Simulation summary

r2SCAN predicts that La2Zn3GaAl4 [P-4m2, tetragonal] has a compression modulus of 78 GPa.
r2SCAN gives ordered CaIn0.5Al0.5 [Amm2, orthorhombic] a compression modulus of 36 GPa.
r2SCAN predicts that YRhTe [F-43m, cubic] has a compression modulus of 106 GPa.
r2SCAN predicts that V2NiAu [P4/mmm, tetragonal] has a compression modulus of 163 GPa.
r2SCAN predicts that Ru2Rh [C2/m, monoclinic] has a compression modulus of 319 GPa.
r2SCAN predicts that InNb6Te3Se5 [P-6] has a compression modulus of 80 GPa.
r2SCAN predicts that Rh3CuIn2 [P4/mmm, tetragonal] has a compression modulus of 183 GPa.
r2SCAN gives CaYAgSn [F-43m, cubic] a compression modulus of 57 GPa.
r²SCAN+rVV10 predicts that C16H11Cl4CsO6 [P-1, triclinic] has a compression modulus of 12 GPa.
r2SCAN predicts that TiV2O7 [Pa-3, cubic] has a compression modulus of 68 GPa.
r²SCAN+rVV10 predicts that CH6N8O5 [P21/m, monoclinic] has a compression modulus of 22 GPa.
r2SCAN gives La2Mn3CuGe4 [P-4m2, tetragonal] a compression modulus of 84 GPa.
r2SCAN gives Ni5In3 [Cmmm, orthorhombic] a compression modulus of 150 GPa.
r2SCAN predicts that Mo2Rh3Ir3 [Amm2, orthorhombic] has a compression modulus of 332 GPa.
r²SCAN+rVV10 predicts that GaSiAsSe [P3m1, trigonal] has a compression modulus of 34 GPa.
r²SCAN+U predicts that alpha-FeSO4 has a compression modulus of 73 GPa.